hexagonal CuGe (P6₃/mmc)
functional: vdW-DF3-opt2
near-Fermi-level density of states (DOS, window half-width ≈ 0.2 eV): 0.344 states/eV per atom

monoclinic intermetallic Ag₄Sn (C2/m)
functional: r2SCAN
near-Fermi-level density of states (DOS, window half-width ≈ 0.2 eV): 0.254 states/eV per atom
polarization-averaged intraband plasma energy: 6.659 eV
directionally averaged resistivity–mean free path product: 12.63 10⁻¹⁶ Ω m²

fluorite-type cobalt disilicide (Fm-3m), +6.75% shear strain between [110] and [001]
functional: r2SCAN
near-Fermi-level density of states (DOS, window half-width ≈ 0.2 eV): 0.335 states/eV per atom
average electron speed at the Fermi level: 7.459 10⁵ m/s
elastic strain energy: 18.11 meV per atom
shear stress σ_s: 6.738 GPa

Ti2Sn (P63/mmc), +3% biaxial strain in the (0001) plane, other dimensions held
functional: LDA
near-Fermi-level density of states (DOS, window half-width ≈ 0.2 eV): 0.673 states/eV per atom
elastic strain energy: 29.13 meV per atom
avg. in-plane stress (+ = tension): 9.004 GPa

orthorhombic GaInSb₂Te₆ (Imm2)
functional: HSE06
near-Fermi-level density of states (DOS, window half-width ≈ 0.2 eV): 0.339 states/eV per atom

TiMoGe4 (Cmmm)
functional: OFR2
near-Fermi-level density of states (DOS, window half-width ≈ 0.2 eV): 0.413 states/eV per atom

rhombohedral Ge₂NbO₆Ti (R3)
functional: vdW-DF-C09
near-Fermi-level density of states (DOS, window half-width ≈ 0.2 eV): 0.459 states/eV per atom

SnSiGe2 (Fmm2)
functional: PBEsol
near-Fermi-level density of states (DOS, window half-width ≈ 0.2 eV): 0.057 states/eV per atom

hexagonal tin nitride SnN (P-62m)
functional: r2SCAN
near-Fermi-level density of states (DOS, window half-width ≈ 0.2 eV): 0.137 states/eV per atom

hexagonal intermetallic LaAu₅ (P6/mmm)
functional: HSE06
near-Fermi-level density of states (DOS, window half-width ≈ 0.2 eV): 0.432 states/eV per atom

LiAuSb2 (C2/m)
functional: PBEsol
remark: doubtful: it relaxed to a cell whose proportions differ from the given one's by over 8%
near-Fermi-level density of states (DOS, window half-width ≈ 0.2 eV): 0.402 states/eV per atom
average electron speed at the Fermi level: 7.112 10⁵ m/s
modulus of rigidity (Hill average): 22.19 GPa
VRH-averaged elastic modulus E: 57.60 GPa
ν_VRH: 0.298
v_L (polycrystal): 2.989 km/s

hexagonal AsC₂SZr₄ (P-6m2)
functional: mBEEF
near-Fermi-level density of states (DOS, window half-width ≈ 0.2 eV): 0.383 states/eV per atom

tetragonal intermetallic NbRu₂RhAl₂ (P4mm)
functional: revTPSS
near-Fermi-level density of states (DOS, window half-width ≈ 0.2 eV): 0.491 states/eV per atom

Y2Rh2Cu (Immm)
functional: HSE06
near-Fermi-level density of states (DOS, window half-width ≈ 0.2 eV): 0.383 states/eV per atom
modulus of rigidity (Hill average): 34.77 GPa
VRH-averaged elastic modulus E: 94.51 GPa
ν_VRH: 0.359
v_L (polycrystal): 4.537 km/s
transverse elastic wave velocity in the polycrystal: 2.126 km/s

orthorhombic niobium vanadium carbide NbV₃C₄ (Pmm2)
functional: v2-sregTM
near-Fermi-level density of states (DOS, window half-width ≈ 0.2 eV): 0.649 states/eV per atom

Cr2Co (Fd-3m), -1.5% biaxial strain in the (111) plane
functional: WC
remark: doubtful: the average over energy may be far from the value at the Fermi level itself, and can even change the other way
near-Fermi-level density of states (DOS, window half-width ≈ 0.2 eV): 1.065 states/eV per atom

tetragonal intermetallic RuPt (P4/nmm)
functional: HSE06
near-Fermi-level density of states (DOS, window half-width ≈ 0.2 eV): 0.571 states/eV per atom
average electron speed at the Fermi level: 7.665 10⁵ m/s

cubic intermetallic CuGa₇ (Fm-3m)
functional: LDA
near-Fermi-level density of states (DOS, window half-width ≈ 0.2 eV): 0.311 states/eV per atom

Rh2CuGa (Fm-3m)
functional: PBEsol+SOC
near-Fermi-level density of states (DOS, window half-width ≈ 0.2 eV): 1.044 states/eV per atom
average electron speed at the Fermi level: 3.257 10⁵ m/s

monoclinic GeSiTa (C2/c)
functional: optB88-vdW
near-Fermi-level density of states (DOS, window half-width ≈ 0.2 eV): 0.314 states/eV per atom

trigonal S₃SeSnV (P3m1)
functional: rVV10+SOC
near-Fermi-level density of states (DOS, window half-width ≈ 0.2 eV): 0.345 states/eV per atom
largest single-site spin moment (m_max): 1.187 μB
maximum magnitude of the site-projected orbital moment: 0.017 μB

hexagonal intermetallic SrNi₂In₃ (P6/mmm)
functional: HISS
near-Fermi-level density of states (DOS, window half-width ≈ 0.2 eV): 0.454 states/eV per atom

L12 Ir₃Nb
functional: WC
near-Fermi-level density of states (DOS, window half-width ≈ 0.2 eV): 0.398 states/eV per atom
average electron speed at the Fermi level: 6.080 10⁵ m/s

cubic gold tin antimonide AuSnSb (F-43m)
functional: r2SCAN
remark: doubtful
near-Fermi-level density of states (DOS, window half-width ≈ 0.2 eV): 0.328 states/eV per atom